DFT results

GGA-PBEsol run on Sr2AgAs (space group R-3m) finished: formation energy = -0.63 eV per atom
SOGGA run on Au2CuZn (space group P4/mmm) finished: volume = 14.5 Å³ per atom
DFT-LDA run on tetragonal AgBS2 (space group I-42d) finished: formation energy = -0.41 eV per atom
PET-OMat-S+D3(BJ) (machine-learned potential) run on Sr2Ca2IBr7 (space group Cm) finished: volume = 35.6 Å³ per atom
GGA-PBEsol run on monoclinic silver gallium oxide (space group C2/m) finished: calculated band gap = 0.65 eV [experimental value: AgGaO2 (α, R-3m): band gap = 2.4 eV]
r2SCAN+rVV10 run on orthorhombic AsPO4 (space group Cmcm) finished: hole mass (harmonic mean over directions) = 0.725 m_e
DFT-LDA run on cubic RuTa3 (space group Pm-3n), in the Mo3Ru lattice finished: density of states within about 0.2 eV of the Fermi level = 0.596 states/eV per atom
PET-MAD-S 1.6 (machine-learned potential) run on monoclinic ordered Hf0.5Zr0.5MoSi (space group Cm) finished: formation energy = -0.58 eV per atom
GGA-PBEsol run on MgHgSe2 (space group P3m1) (remark: without LO-TO splitting) finished: highest zone-center phonon frequency = 289 cm⁻¹
optB88-vdW run on HfNbC (space group R3m) finished: calculated band gap = 0.00 eV
DFT-LDA run on KN3 (space group R-3m) finished: mean electron effective mass = 1.05 electron masses
PBEsol+SOC run on Y3CoNi2 (space group P4/mmm) finished: density of states within about 0.2 eV of the Fermi level = 0.650 states/eV per atom, largest spin moment on one atom = 0.761 μB, largest orbital moment on one atom, in size = 0.056 μB
PET-OMat-S+D3(BJ) (machine-learned potential) run on K2HgTe (space group Fm-3m) finished: longitudinal speed of sound in a polycrystal = 2.576 km/s, transverse speed of sound in a polycrystal = 1.526 km/s, elastic Debye temperature = 154.8 K
GGA-PBEsol run on trigonal PbCaSO6 (space group P312) finished: elastic constant C33 = 119.0 GPa, elastic constant C44 = 36.86 GPa, Poisson's ratio (Hill average) = 0.309, longitudinal speed of sound in a polycrystal = 5.449 km/s, transverse speed of sound in a polycrystal = 2.862 km/s, elastic Debye temperature = 412.1 K
HSE06 hybrid DFT run on VPd2Ag (space group P4/mmm) (remark: doubtful: it includes the strain energy of another functional's geometry) finished: formation energy = -0.21 eV per atom
r2SCAN meta-GGA run on orthorhombic ordered Hf0.5Zr0.5O2 (space group Pmn2_1), uniaxial strain ∥ [100]: +3% finished: lowest optical phonon at the zone centre (negative if imaginary) = 79.90 cm⁻¹, mean electronic relative permittivity = 5.521, long-wavelength refractive index (mean over directions) = 2.350
MACE-MPA-0 (machine-learned potential) run on rhombohedral NbBiCa2O6 (space group R-3) finished: bulk modulus = 121 GPa
GGA-PBEsol run on monoclinic ordered Ba1.5Sr0.5GeS4 (space group Pm) finished: volume = 26.2 Å³ per atom
r2SCAN meta-GGA run on SrBe2PAs (space group I4mm) finished: formation energy = -0.78 eV per atom
HSE06 hybrid DFT run on SiGe (space group R-3m), +1.5% biaxial strain in the (0001) plane, other dimensions held finished: calculated band gap = 1.03 eV [experimental value: Si0.5Ge0.5 (alloy, amorphous): optical gap = 1.43 eV (film, hydrogenated a-Si,Ge:H, about 50 at.% Ge, magnetron sputtered, Tauc plot)]
GGA-PBEsol run on gamma′-Co3Ti, (001)-plane biaxial strain: +0.75% finished: lowest optical phonon at the zone centre (negative if imaginary) = 186.9 cm⁻¹
DFT-LDA run on tetragonal SnPd2Au2Sb (space group I4mm) finished: density of states within about 0.2 eV of the Fermi level = 0.468 states/eV per atom
r2SCAN+SOC run on tetragonal ZnAu3 (space group P4/mmm) finished: formation energy = -0.13 eV per atom
GGA-PBEsol run on ε-FeSi (space group P213) finished: lowest optical phonon at the zone centre (negative if imaginary) = 212.6 cm⁻¹, mean lattice thermal conductivity at 300 K = 23.35 W/(m K), mean lattice thermal conductivity at 300 K with a single isotope of each element = 23.89 W/(m K) [experimental value: thermal conductivity = 10.1 W/(m K) (293 K)]
OFR2 run on tetragonal GaIr2Ca2Si (space group P4mm) finished: density of states within about 0.4 eV of the Fermi level = 0.413 states/eV per atom
PET-OMat-S (machine-learned potential) run on trigonal Pt2LaSrAs2 (space group P-3m1) finished: elastic constant C44 = 26.91 GPa, Poisson's ratio (Hill average) = 0.330, longitudinal speed of sound in a polycrystal = 3.724 km/s, transverse speed of sound in a polycrystal = 1.875 km/s, elastic Debye temperature = 218.3 K
HSE06 hybrid DFT run on PbMg4SeTe4 (space group I4/mmm), at 4 GPa finished: calculated smallest direct gap = 1.377 eV
WC run on cubic BiRuV (space group F-43m) finished: volume = 19.0 Å³ per atom
r2SCAN meta-GGA run on cubic GaCoRuTi (space group F-43m) finished: lowest optical phonon at the zone centre (negative if imaginary) = 227.7 cm⁻¹
GGA-PBEsol run on NbNi2 (space group Immm) finished: transverse speed of sound in a polycrystal = 2.708 km/s, elastic Debye temperature = 389.8 K
HSE06 hybrid DFT run on rhombohedral ordered In0.2Al0.8As0.2Sb0.8 (space group R3m) finished: lowest optical phonon at the zone centre (negative if imaginary) = 36.49 cm⁻¹
LDA+SOC run on rhombohedral PdCa2Se (space group R-3m) finished: mean electron effective mass = 0.11 electron masses